DFT results

Ag₄Hg in #71
functional: PBEsol
formation energy: 0.00 eV per atom

Ir₃CuRh₄Mn₄Si₄ in #215
functional: MACE-MPA-0 (machine-learned potential)
formation energy: -0.46 eV per atom